Relaxed structures from a DFT study of Sn on In's site at the P core of the 90° Shockley partial in InP (F-43m)

They can include metastable forms and reference structures, such as a clean host or a free molecule. Learned potentials proposed many of the starting structures, and made any amorphous part.

The defect in the dipole's cell (In287P288Sn, charge -1), relaxed in r2SCAN:
576
Lattice="20.4103 -20.5032 0.021 22.9027 20.5032 -0.0398 0 0 16.707" pbc="T T T"
P 21.217 -17.527 0.031
In 23.612 -16.667 0.025
P 16.275 -14.105 0.032
P 23.504 -14.109 0.012
In 18.693 -13.248 0.025
P 11.418 -10.686 0.036
P 18.669 -10.685 0.014
In 13.841 -9.811 0.013
In 21.083 -9.83 0.006
P 21.129 -7.269 0.001
In 30.661 -6.489 0
In 8.951 -6.373 0.024
P 37.639 -3.876 0.017
P 8.853 -3.818 0.025
In 3.963 -2.983 0.02
P 39.656 -0.444 0.027
In 1.116 0.421 0.028
In 8.192 0.4 0.041
P 36.871 2.925 0.02
In 39.279 3.832 0.01
In 17.379 3.905 -0.012
P 31.888 6.343 0.033
P 17.442 6.448 -0.005
P 24.6 6.417 -0.016
In 34.317 7.226 0.018
In 19.83 7.294 -0.015
In 27.024 7.258 -0.008
P 19.835 9.845 -0.007
P 27.054 9.82 -0.007
In 15.038 10.634 0.015
In 22.233 10.699 -0.014
In 29.474 10.676 0.01
P 29.44 13.24 -0.007
P 22.178 13.254 -0.014
In 17.361 14.078 -0.004
In 24.583 14.103 -0.016
P 24.455 16.658 -0.023
In 19.598 17.511 -0.003
P 3.541 -0.446 0.083
In 31.883 3.758 0.091
P 14.992 13.178 0.06
In 33.056 -3.157 0.178
In 14.545 0.594 0.195
P 33.621 -0.708 0.604
In 12.059 0.594 1.467
P 35.585 -0.493 1.776
P 12.753 -3.724 1.933
In 12.671 -6.303 2.037
P 29.96 -0.512 1.99
P 22.946 -0.429 2.045
In 25.392 0.438 1.97
P 11.429 3.037 2.016
P 25.712 2.986 2.046
In 6.757 3.89 2.039
In 13.79 3.942 2.044
In 9.066 7.274 2.027
P 17.62 -17.522 2.128
In 20.026 -16.661 2.123
P 19.91 -14.103 2.109
P 27.083 -14.067 2.069
In 15.026 -13.285 2.125
In 22.315 -13.25 2.101
P 15.034 -10.7 2.108
P 22.279 -10.692 2.092
P 29.446 -10.689 2.069
In 31.857 -9.905 2.076
In 10.216 -9.772 2.124
In 17.459 -9.832 2.104
In 24.677 -9.831 2.087
P 31.837 -7.371 2.071
P 17.513 -7.263 2.103
P 24.705 -7.276 2.08
P 10.23 -7.184 2.11
In 19.938 -6.408 2.091
In 27.105 -6.435 2.073
P 27.196 -3.879 2.06
P 5.224 -3.821 2.119
P 20.094 -3.846 2.091
In 29.591 -3.054 2.064
In 22.518 -2.969 2.068
In 15.278 -2.931 2.058
In 36.421 -2.93 2.066
P 15.907 -0.444 2.114
In 4.793 0.426 2.145
In 18.278 0.427 2.099
In 40.859 0.426 2.112
P 4.394 2.972 2.086
P 18.509 2.984 2.075
In 35.58 3.66 2.137
In 28.172 3.809 2.051
In 20.9 3.86 2.071
P 35.513 6.28 2.097
P 21.003 6.417 2.074
P 28.247 6.381 2.071
P 13.843 6.476 2.075
In 30.684 7.225 2.126
In 16.245 7.272 2.083
In 23.405 7.281 2.073
P 16.243 9.817 2.099
P 23.435 9.84 2.076
P 30.707 9.81 2.097
In 18.628 10.686 2.081
In 25.846 10.696 2.079
P 18.573 13.239 2.077
P 25.81 13.257 2.076
In 20.964 14.098 2.076
In 28.227 14.123 2.083
P 20.833 16.648 2.068
In 23.221 17.509 2.064
P 22.862 20.056 2.071
In 34.212 -6.513 2.188
In 7.647 -2.919 2.151
P 33.046 2.844 2.219
P 34.13 -3.985 2.313
P 7.247 -0.38 2.26
In 32.31 0.37 2.505
Sn 37.301 0.332 3.823
P 12.323 -0.423 3.857
In 28.806 0.424 4.035
P 30.633 -4.074 4.131
P 37.69 -3.817 4.123
In 26.079 -2.991 4.149
In 11.644 -2.888 4.092
P 26.423 -0.444 4.122
P 14.926 2.972 4.116
P 7.879 3.102 4.15
In 10.27 3.937 4.115
In 24.507 3.855 4.138
P 10.262 6.48 4.117
P 21.23 -17.522 4.209
In 23.629 -16.666 4.199
P 16.286 -14.113 4.206
P 23.509 -14.11 4.188
In 18.7 -13.251 4.196
In 25.903 -13.256 4.175
P 11.42 -10.688 4.204
P 18.676 -10.689 4.187
P 25.853 -10.703 4.172
In 28.25 -9.877 4.161
In 13.832 -9.774 4.183
In 21.088 -9.834 4.18
P 21.133 -7.275 4.175
P 28.244 -7.336 4.16
P 13.858 -7.188 4.158
In 30.657 -6.594 4.163
In 16.307 -6.368 4.186
In 23.537 -6.406 4.167
In 9.029 -6.242 4.201
P 16.428 -3.804 4.19
P 23.674 -3.849 4.159
P 9.066 -3.636 4.208
In 3.939 -2.993 4.198
In 18.894 -2.965 4.172
P 3.556 -0.449 4.191
P 19.359 -0.434 4.226
In 1.15 0.43 4.18
In 14.718 0.399 4.191
In 21.787 0.439 4.161
P 29.359 2.94 4.166
P 36.89 2.921 4.226
P 22.087 2.991 4.153
In 17.313 3.835 4.154
In 39.3 3.824 4.181
P 31.885 6.329 4.233
P 17.409 6.394 4.169
P 24.617 6.419 4.153
In 34.314 7.225 4.173
In 12.658 7.293 4.162
In 19.801 7.262 4.161
In 27.038 7.276 4.153
P 12.647 9.832 4.162
P 19.822 9.819 4.163
P 27.08 9.846 4.161
In 15.053 10.641 4.192
In 22.22 10.683 4.164
In 29.503 10.726 4.174
P 15.028 13.182 4.228
P 22.171 13.238 4.163
P 29.508 13.308 4.165
In 17.381 14.125 4.152
In 24.573 14.093 4.163
P 24.438 16.646 4.158
In 19.668 17.545 4.166
P 39.818 -0.418 4.269
In 31.869 3.74 4.299
In 32.928 -3.122 4.404
In 8.366 0.584 4.389
P 32.273 -0.629 5.031
In 10.851 0.586 5.656
P 30.206 -0.634 5.906
P 36.247 -0.429 6.075
P 27.196 -3.894 6.241
In 29.594 -3.122 6.205
In 22.517 -2.976 6.248
In 36.533 -2.99 6.227
In 25.336 0.462 6.23
P 11.437 3.035 6.178
P 18.485 2.979 6.246
P 25.689 3.005 6.239
In 20.89 3.846 6.237
In 13.826 3.858 6.219
In 28.132 3.856 6.222
P 13.839 6.415 6.231
P 20.998 6.408 6.246
In 9.071 7.277 6.218
In 23.404 7.269 6.24
P 23.431 9.828 6.249
In 18.627 10.68 6.245
In 25.844 10.68 6.25
P 18.58 13.234 6.231
P 25.801 13.239 6.249
In 28.216 14.101 6.247
P 17.635 -17.507 6.321
In 20.041 -16.648 6.304
P 19.916 -14.092 6.289
P 27.087 -14.067 6.277
In 15.076 -13.225 6.287
In 22.322 -13.245 6.278
P 15.053 -10.657 6.268
P 22.281 -10.687 6.271
P 29.456 -10.678 6.252
In 31.86 -9.868 6.273
In 10.217 -9.772 6.288
In 17.478 -9.816 6.272
In 24.68 -9.827 6.257
P 17.526 -7.256 6.26
P 24.708 -7.273 6.256
P 31.855 -7.327 6.274
P 10.229 -7.184 6.286
In 34.244 -6.494 6.331
In 19.948 -6.405 6.261
In 27.111 -6.447 6.251
In 12.669 -6.303 6.27
P 5.203 -3.85 6.277
P 20.096 -3.849 6.251
P 12.74 -3.719 6.274
In 7.614 -2.926 6.275
In 15.245 -2.913 6.3
P 7.001 -0.437 6.323
P 22.935 -0.436 6.252
In 4.633 0.421 6.316
In 18.119 0.433 6.3
In 40.995 0.461 6.309
P 4.385 2.98 6.276
In 6.759 3.884 6.266
In 35.664 3.853 6.298
P 28.233 6.415 6.252
P 35.559 6.413 6.273
In 16.231 7.256 6.257
In 30.671 7.254 6.293
P 16.241 9.806 6.276
P 30.702 9.831 6.269
In 20.973 14.093 6.256
P 20.85 16.644 6.253
In 23.239 17.515 6.259
P 22.983 20.071 6.284
P 34.211 -3.948 6.414
P 15.659 -0.377 6.415
P 33.24 2.935 6.401
In 33.915 0.455 6.699
P 10.579 -0.439 8.032
In 29.121 0.435 8.132
P 26.63 -0.431 8.231
In 37.395 0.416 8.177
P 25.876 -10.651 8.347
In 28.281 -9.82 8.337
P 28.306 -7.265 8.339
P 13.891 -7.232 8.335
In 23.544 -6.398 8.345
P 30.793 -3.867 8.325
P 37.691 -3.905 8.32
P 16.479 -3.843 8.346
P 23.689 -3.837 8.335
In 18.922 -2.985 8.345
In 26.097 -2.96 8.317
In 11.269 -2.907 8.266
P 19.357 -0.451 8.339
In 21.757 0.447 8.32
P 7.936 2.978 8.331
P 22.069 2.996 8.332
P 29.396 2.975 8.284
P 15.005 3.105 8.331
In 10.296 3.891 8.277
In 17.379 3.905 8.339
In 24.488 3.868 8.324
P 10.258 6.439 8.298
P 17.442 6.448 8.344
P 24.598 6.423 8.338
In 12.659 7.249 8.317
In 19.83 7.297 8.335
In 27.021 7.265 8.344
P 12.651 9.791 8.324
P 19.834 9.849 8.338
P 27.052 9.826 8.346
In 22.236 10.694 8.341
P 22.183 13.248 8.346
P 29.439 13.243 8.346
In 17.391 14.051 8.327
In 24.589 14.099 8.344
P 24.466 16.652 8.346
In 19.645 17.499 8.339
P 21.236 -17.519 8.397
In 23.628 -16.655 8.384
P 16.285 -14.084 8.385
P 23.519 -14.095 8.368
In 18.705 -13.236 8.378
In 25.901 -13.2 8.35
P 11.415 -10.666 8.386
P 18.676 -10.674 8.367
In 13.842 -9.803 8.363
In 21.09 -9.823 8.359
P 21.134 -7.262 8.354
In 8.95 -6.371 8.378
In 16.33 -6.397 8.353
In 30.708 -6.432 8.351
P 8.852 -3.816 8.379
In 3.974 -2.988 8.384
P 39.78 -0.446 8.351
In 1.187 0.435 8.439
In 8.19 0.402 8.398
P 36.895 2.946 8.372
In 31.881 3.77 8.43
In 39.308 3.86 8.364
P 31.886 6.353 8.381
In 34.308 7.253 8.359
In 15.042 10.639 8.363
In 29.473 10.68 8.36
P 15.007 13.186 8.405
P 3.592 -0.446 8.463
In 14.545 0.593 8.547
In 33.2 -3.076 8.575
P 33.957 -0.605 9.167
In 12.058 0.593 9.819
P 36.003 -0.616 10.084
P 12.752 -3.722 10.287
P 30.022 -0.501 10.296
In 25.383 0.446 10.319
P 27.086 -14.063 10.424
P 22.285 -10.685 10.445
P 29.449 -10.684 10.422
In 31.86 -9.904 10.426
In 24.684 -9.823 10.439
P 31.845 -7.368 10.422
P 24.717 -7.268 10.431
In 19.939 -6.405 10.443
In 27.118 -6.425 10.421
In 12.671 -6.301 10.391
P 27.221 -3.866 10.402
P 20.091 -3.844 10.443
In 36.516 -3.126 10.43
In 22.514 -2.966 10.417
In 29.62 -3.044 10.401
In 15.277 -2.929 10.413
P 22.94 -0.425 10.397
P 4.401 2.974 10.447
P 11.429 3.036 10.368
P 18.508 2.986 10.428
P 25.708 2.993 10.398
In 35.549 3.715 10.446
In 28.167 3.819 10.402
In 6.762 3.894 10.395
In 13.79 3.94 10.396
In 20.898 3.864 10.426
P 35.507 6.316 10.435
P 21.001 6.422 10.428
P 28.244 6.388 10.424
P 13.843 6.474 10.426
In 9.068 7.277 10.38
In 16.247 7.267 10.433
In 23.405 7.282 10.43
P 16.245 9.811 10.446
P 23.434 9.841 10.435
P 30.705 9.817 10.448
In 18.632 10.677 10.433
In 25.847 10.694 10.437
P 18.576 13.229 10.432
P 25.811 13.255 10.438
In 20.967 14.09 10.434
In 28.229 14.12 10.442
P 20.834 16.645 10.434
In 23.223 17.509 10.428
P 22.855 20.057 10.442
P 17.633 -17.507 10.486
In 20.041 -16.649 10.481
P 19.915 -14.094 10.464
In 15.029 -13.269 10.472
In 22.321 -13.243 10.454
P 15.034 -10.688 10.459
In 10.214 -9.765 10.479
In 17.461 -9.826 10.457
P 17.513 -7.259 10.456
P 10.23 -7.179 10.465
In 34.226 -6.54 10.541
P 5.228 -3.824 10.484
In 7.65 -2.921 10.51
P 15.906 -0.443 10.468
In 4.812 0.43 10.528
In 18.276 0.429 10.455
In 40.857 0.446 10.467
In 30.679 7.235 10.473
P 7.26 -0.381 10.625
P 33.033 2.88 10.572
P 34.167 -4.004 10.698
In 32.338 0.403 10.89
P 12.323 -0.423 12.21
In 28.824 0.42 12.347
In 11.646 -2.888 12.448
In 37.076 0.42 12.381
P 23.505 -14.112 12.543
In 18.693 -13.252 12.549
In 25.899 -13.258 12.529
P 18.673 -10.691 12.539
P 25.849 -10.706 12.525
In 28.246 -9.882 12.514
In 13.832 -9.772 12.539
In 21.085 -9.836 12.532
P 21.133 -7.276 12.525
P 28.238 -7.342 12.511
P 13.858 -7.187 12.513
In 30.652 -6.61 12.515
In 16.308 -6.367 12.54
In 23.536 -6.406 12.515
P 30.628 -4.09 12.471
P 37.68 -3.89 12.55
P 16.428 -3.803 12.544
P 23.673 -3.849 12.503
In 18.894 -2.964 12.526
In 26.077 -2.989 12.484
P 26.436 -0.443 12.456
P 39.56 -0.438 12.472
In 14.718 0.399 12.546
In 21.787 0.44 12.516
P 29.355 2.939 12.511
P 14.926 2.972 12.47
P 22.087 2.992 12.507
P 36.847 2.967 12.522
P 7.881 3.099 12.504
In 17.313 3.835 12.509
In 39.285 3.831 12.519
In 10.271 3.932 12.469
In 24.507 3.856 12.494
P 17.408 6.394 12.522
P 24.617 6.418 12.509
P 10.259 6.474 12.47
In 34.311 7.229 12.531
In 12.655 7.283 12.514
In 19.8 7.263 12.518
In 27.039 7.274 12.512
P 12.641 9.82 12.513
P 19.819 9.82 12.523
P 27.081 9.843 12.518
In 15.05 10.61 12.543
In 22.218 10.683 12.523
In 29.504 10.724 12.532
P 22.165 13.24 12.526
P 29.511 13.306 12.522
In 17.383 14.06 12.529
In 24.57 14.093 12.522
P 24.432 16.648 12.523
In 19.622 17.525 12.51
P 21.231 -17.524 12.568
In 23.629 -16.667 12.557
P 16.274 -14.109 12.555
P 11.42 -10.685 12.558
In 9.031 -6.244 12.559
P 9.07 -3.639 12.566
In 3.934 -2.993 12.558
P 3.535 -0.45 12.555
P 19.359 -0.433 12.581
In 1.122 0.425 12.559
P 31.877 6.35 12.584
P 15.022 13.145 12.583
In 31.85 3.77 12.653
In 32.92 -3.148 12.771
In 8.374 0.583 12.752
P 32.218 -0.659 13.328
In 10.856 0.585 14.015
P 30.17 -0.658 14.239
In 29.559 -3.149 14.538
P 36.095 -0.482 14.517
P 11.439 3.035 14.533
In 20.012 -16.672 14.65
P 19.896 -14.111 14.641
P 27.08 -14.074 14.631
In 22.304 -13.26 14.631
In 15.068 -13.234 14.646
P 15.049 -10.664 14.623
P 22.269 -10.7 14.624
P 29.443 -10.694 14.605
In 31.849 -9.892 14.626
In 10.22 -9.779 14.649
In 17.475 -9.821 14.627
In 24.667 -9.839 14.61
P 31.831 -7.357 14.629
P 17.525 -7.26 14.614
P 24.692 -7.285 14.607
P 10.232 -7.19 14.643
In 27.095 -6.462 14.6
In 19.948 -6.408 14.613
In 12.671 -6.306 14.626
P 5.204 -3.852 14.631
P 20.099 -3.851 14.602
P 27.163 -3.908 14.582
P 12.742 -3.721 14.629
In 22.521 -2.978 14.597
In 36.471 -3.024 14.624
In 7.614 -2.927 14.629
P 22.945 -0.439 14.6
In 40.764 0.421 14.599
In 25.351 0.455 14.575
P 4.385 2.976 14.63
P 18.485 2.98 14.602
P 25.691 2.999 14.591
In 20.89 3.846 14.592
In 28.136 3.844 14.579
In 6.758 3.879 14.619
In 13.827 3.857 14.574
P 13.838 6.413 14.585
P 20.998 6.407 14.602
P 28.236 6.406 14.607
P 35.554 6.392 14.622
In 9.065 7.265 14.571
In 16.231 7.25 14.614
In 23.403 7.267 14.596
P 16.238 9.798 14.635
P 23.431 9.827 14.605
P 30.703 9.83 14.627
In 18.624 10.673 14.613
In 25.844 10.678 14.605
P 18.571 13.226 14.621
P 25.801 13.237 14.604
In 20.955 14.105 14.611
In 28.216 14.098 14.602
P 20.812 16.663 14.61
In 23.205 17.523 14.607
P 22.817 20.071 14.596
P 17.594 -17.522 14.655
In 34.225 -6.546 14.682
In 15.247 -2.914 14.655
P 6.998 -0.439 14.677
In 4.63 0.418 14.67
In 18.12 0.433 14.656
P 33.205 2.94 14.736
In 35.633 3.825 14.657
In 30.671 7.254 14.657
P 34.166 -4.016 14.771
P 15.66 -0.377 14.77
In 33.744 0.438 15.029
P 10.581 -0.441 16.388
In 29.128 0.415 16.5
In 11.271 -2.909 16.62
P 26.632 -0.442 16.583
P 29.399 2.959 16.641
In 10.296 3.889 16.632
In 25.887 -13.217 16.703
P 25.856 -10.671 16.701
In 28.26 -9.85 16.691
P 28.263 -7.303 16.693
P 13.892 -7.239 16.69
In 16.331 -6.401 16.708
In 23.537 -6.405 16.699
P 30.676 -3.944 16.673
P 16.482 -3.846 16.699
P 23.683 -3.843 16.689
In 18.926 -2.987 16.699
In 26.092 -2.969 16.673
P 19.363 -0.453 16.691
In 21.766 0.442 16.671
In 37.208 0.352 16.683
P 7.937 2.976 16.684
P 22.072 2.991 16.685
P 15.006 3.106 16.687
In 24.492 3.861 16.679
P 10.256 6.436 16.652
In 12.657 7.246 16.672
P 12.646 9.786 16.68
